DFT results

Ru(0001)-(1×1)-H with H in all fcc hollows, N atom (bonded to 2 C and Zr; one of 3 alike) of intact adsorbed Zr(NMe2)4, surface concentration Γ = 0.99 nm⁻²; r²SCAN on r²SCAN+rVV10 geometries (remark: partly dissociated, with a bond stretched by over 18%; a bond of the surface opens; the hole is probably overscreened in this small cell; a charge-transfer final state, so the main line may lie higher); Bader charge on N in the core-hole state, including the charge of the hole -1.19 e; gain in QTAIM electron population of the adsorbate due to the core hole (exaggerates the charge transfer) 0.56
bare Mo(110), N atom (in C4H12N2Sn; bonded to 2 C and Sn) of reacted Sn(NMe2)4 (split into C4H12N2Sn (on Mo) and 2 × C2H6N (on Mo)), coverage 0.89 per nm²; r²SCAN on r²SCAN+rVV10 geometries (remark: other products may be lower; the hole is probably overscreened in this small cell; a charge-transfer final state, so the main line may lie higher); Bader charge on N in the core-hole state, including the charge of the hole -1.18 e; gain in QTAIM electron population of the adsorbate due to the core hole (exaggerates the charge transfer) 0.81
adsorbate-free Rh (111) facet, N atom (in N2; bonded to N) of reacted N2O (split into N2 (on Rh) and O (on Rh)), surface concentration Γ = 1.01 nm⁻²; r²SCAN on r²SCAN+rVV10 geometries (remark: other products may be lower); ground-state q_Bader(N) 0.39 e; Bader charge on N in the core-hole state, including the charge of the hole -0.63 e; gain in QTAIM electron population of the adsorbate due to the core hole (exaggerates the charge transfer) 0.96
gaseous tris(dimethylamino)phosphine (P(NMe2)3), N atom (bonded to 2 C and P; one of 3 alike), isolated molecular species; r²SCAN on r²SCAN+rVV10 geometries; ground-state q_Bader(N) -1.52 e; Bader charge on N in the core-hole state, including the charge of the hole -1.32 e
Si₂N₂O (disilicon dinitride oxide) (Cmc2₁, no. 36), nitrogen-on-oxygen antisite defect (N_O), in the q = -1 charge state; r2SCAN; average Bader charge of 2 N atoms 3.5 Å from the defect center -2.31 e; QTAIM charge of a single O atom 3.6 Å away from the defect centre -1.64 e; QTAIM charge of a single Si atom 3.6 Å away from the defect centre 3.12 e
beta-silicon nitride, zirconium replacing silicon (Zr_Si), charge 0, atom: N with 2 Si at 1.68 to 1.69 Å and 1 Zr at 2.00 Å, 2.0 Å from the defect; r2SCAN; N Bader charge q (ground state) -2.13 e; change in N Bader charge relative to the perfect crystal 0.18 e
amorphous InGaZnO₄ with a surface OH density of 6.9 nm⁻², N atom (bonded to 2 C and Hf, and to Ga of the surface) of intact adsorbed HfCp(NMe2)3, surface concentration Γ = 0.86 nm⁻²; r²SCAN on r²SCAN+rVV10 geometries (remark: one small patch, and a learned potential made the glass; the surface is metastable, as it has a lower form); ground-state q_Bader(N) -1.27 e; Bader charge on N in the core-hole state, including the charge of the hole -1.20 e; gain in QTAIM electron population of the adsorbate due to the core hole (exaggerates the charge transfer) 0.23
wurtzite gallium nitride, hydrogen–aluminum defect pair (Hᵢ–Al_Ga), in the q = +1 charge state; r2SCAN; average Bader charge of 2 N atoms 3.7 Å from the defect center -1.60 e; average Bader charge of 4 Ga atoms 4.0 Å from the defect center 1.62 e; QTAIM charge of a single Ga atom 4.7 Å away from the defect centre 1.61 e; QTAIM charge of a single N atom 5.2 Å away from the defect centre -1.65 e; QTAIM charge of a single Ga atom 5.3 Å away from the defect centre 1.61 e